Simulation summary

Within DFT (PBEsol), ScInGa<sub>2</sub>O<sub>6</sub> (space group P-3m1) is found to have a direction-averaged hole mass m<sub>h</sub> (harmonic mean) of 2.277 m₀, a modulus of rigidity (Hill average) of 80.80 GPa, a polycrystalline Young's modulus (Hill) of 212.8 GPa, a stiffness matrix element C11 of 293.6 GPa and a stiffness matrix element C12 of 154.7 GPa. A (11-20)-oriented surface of InAlPSb (space group R3m) (8.5 Å film) was studied in DFT (PBEsol), where its surface energy per unit area equals 0.61 J/m^2.